## Zn4S3Te (space group R3m), -4.5% [0001] uniaxial strain
PET-OMAD-S (machine-learned potential) results
strain energy Es: 14.43 meV atom⁻¹
applied uniaxial stress (σ > 0 for tension): -4.701 GPa

## AlBP2 (space group P-4m2), +1% equibiaxial strain in (001)
MS2 results
V/N: 15.9 Å³/atom

## Al2BiSe (space group R-3m)
HSE06 results
remark: without LO-TO splitting
highest-frequency Γ mode without LO–TO splitting: 257 cm⁻¹

## KNaIn2I3Br (space group Pm)
PBEsol results
hole effective mass mh* harmonically averaged over directions: 0.812 m₀
GH: 6.11 GPa
Young's modulus (Voigt–Reuss–Hill average): 16.16 GPa
highest zone-center phonon frequency of the computed cell: 138.3 cm⁻¹
mixing enthalpy with respect to P2/m KNaIn2I4 and P2/m KNaIn2Br4: 7.464 meV atom⁻¹
ν_VRH: 0.322

## ZrNb2Mo3 (space group P4/mmm), on the lattice of TiNb2Mo3
HSE06 results
computed band gap: 0.00 eV

## Mg4Rh3Ir (space group R-3m)
HSE06 results
V/N: 14.7 Å³/atom

## Ta10MoW (space group C2/m), +1.5% equibiaxial strain in (001)
PET-MAD-S 1.6 (machine-learned potential) results
V/N: 17.9 Å³/atom

## Ga4AlP4As (space group Imm2), -0.8% equibiaxial strain in (010)
GFN1-xTB (tight binding) results
strain energy Es: 1.230 meV atom⁻¹
average in-plane normal stress (+ tensile, − compressive): -1.108 GPa

## SnSi2P3 (space group P1)
vdW-DF3-opt1 results
V/N: 22.1 Å³/atom

## AlIn2BNP3 (space group Cm)
MACE-MPA-0 (machine-learned potential) results
transverse sound velocity vt of the polycrystalline aggregate: 2.430 km s⁻¹
Debye temperature from elastic constants: 307.1 K

## SrLaAg2Si2 (space group P-3m1)
r2SCAN+SOC results
DOS near EF (about ±0.2 eV): 0.416 states/eV per atom

## SrBi2S4 (space group R-3m)
GAM results
remark: doubtful: it includes the strain energy of another functional's geometry
formation energy from the elements: -0.68 eV/atom

## TaIr3Al2 (space group P4/mmm)
r2SCAN results
formation energy from the elements: -0.96 eV/atom

## Sc3HfTa2P6 (space group C2/m)
r2SCAN+rVV10+SOC results
formation energy from the elements: -1.32 eV/atom

## Fe2Co3Sn (space group P-3m1)
TM results
computed band gap: 0.00 eV

## Al2B3P4As (space group R3m)
r2SCAN+D3(BJ) results
electron effective mass: 0.39 m₀